La2Rh2Ag (space group Immm) / DFT (r2SCAN) / absorption cross section per particle volume (C<sub>abs</sub>/V) for a small sphere immersed in water, 400 to 700 nm: 13 μm²/μm³ / absorption cross section per particle volume (C<sub>abs</sub>/V) for a small sphere immersed in water, 700 to 1350 nm: 5.3 μm²/μm³
BaIr2GaP (space group I4mm) / DFT (r2SCAN) / absorption cross section per particle volume (C<sub>abs</sub>/V) for a small sphere immersed in water, 400 to 700 nm: 17 μm²/μm³ / absorption cross section per particle volume (C<sub>abs</sub>/V) for a small sphere immersed in water, 700 to 1350 nm: 5.4 μm²/μm³
Sr<sub>2</sub>Au<sub>4</sub>Zn<sub>3</sub>In (space group P-4m2, no. 115) / DFT (r2SCAN) / absorption cross section per particle volume (C<sub>abs</sub>/V) for a small sphere immersed in water, 400 to 700 nm: 21 μm²/μm³ / absorption cross section per particle volume (C<sub>abs</sub>/V) for a small sphere immersed in water, 700 to 1350 nm: 3.6 μm²/μm³
CaInBi (space group Pnma, no. 62) / r²SCAN+rVV10 / absorption cross section per particle volume (C<sub>abs</sub>/V) for a small sphere immersed in water, 400 to 700 nm: 13 μm²/μm³ / absorption cross section per particle volume (C<sub>abs</sub>/V) for a small sphere immersed in water, 700 to 1350 nm: 4.2 μm²/μm³